First-principles data

formula  space group  case  functional  remark  result
VCu  P4/mmm  -  r2SCAN  -  enthalpy of formation 0.12 eV/atom
MgRh5  P-62m  -  HSE06  -  calculated bandgap 0.00 eV
Ca2SSe  R-3m  +0.75% uniaxial strain along [0001]  LDA  -  energy relative to the unstrained structure 0.332 meV/atom; axial stress under uniaxial loading (tensile positive) 0.620 GPa
TiMnCoSn  F-43m  (001) biaxial strain, ε = +3%  r2SCAN  -  mean atomic volume 14.2 Å³ per atom
CdPbTeO6  P312  -  MS0  -  enthalpy of formation -1.09 eV/atom
TiSiC2  P63mc  -1.5% biaxial strain in the (10-10) plane  MACE-MPA-0 (machine-learned potential)  -  energy relative to the unstrained structure 3.540 meV/atom; average in-plane stress (tensile positive) -3.388 GPa
ScBiSe3  P21/m  -  r2SCAN50  -  calculated bandgap 3.58 eV
ordered Sn0.25Si0.75O2  Immm  -  PET-OMat-S (machine-learned potential)  without LO-TO splitting  highest-frequency Γ mode without LO–TO splitting 883 cm-1
NaBe4As3  R-3m  -  PBEsol  -  min. optical phonon freq. at Γ (imag. as negative) 58.19 cm-1
IrCoCuAl  F-43m  -  r2SCAN+SOC  -  total magnetic moment per atom 0.37 μB per atom
ordered Sr0.5Ca0.5O  I41/amd  +3% axial strain along [110] at fixed cross-section  HSEsol  -  calculated smallest direct gap 4.856 eV
HfNbMo2  Pm  in the unit cell of TiNbMo2  r2SCAN  -  near-Fermi-level density of states (DOS, window half-width ≈ 0.2 eV) 0.881 states/eV per atom; mean magnitude of the group velocity on the Fermi surface 4.893 10⁵ m/s; directionally averaged bare plasma frequency 7.173 eV; ρ × λ (directional average) 6.291 10⁻¹⁶ Ω m²
MoCo2NiAl2  I4mm  -  HSE06  doubtful: it relaxed to a cell whose proportions differ from the given one's by over 8%  near-Fermi-level density of states (DOS, window half-width ≈ 0.4 eV) 0.274 states/eV per atom; spin polarisation near the Fermi level 2.41 %; largest atomic spin magnetic moment 1.805 μ_B; formation energy referenced to the P4/mmm phases of MoNi3Al2 and MoCo3Al2 -183.8 meV/atom
ordered Al1.5Ga0.5CO  Fmm2  -  AM05  -  maximum phonon frequency at Γ (simulation cell) 805.8 cm-1; formation energy referenced to the P-4m2 phases of Al2CO and Ga2CO -12.58 meV/atom
SrCdAsI  R-3m  in the unit cell of SrZnAsI  HSE06+D3(BJ)  -  calculated smallest direct gap 2.150 eV
WNb  Fd-3m  -  PBEsol  -  mean atomic volume 16.4 Å³ per atom